## As$_{5}$P$_{3}$ (P3m1, #156)
PET-MAD-S 1.6 (machine-learned potential) results
remark: doubtful: it includes the strain energy of another functional's geometry
energy of mixing from P and As in the P-3m1 structure: 30.78 meV/atom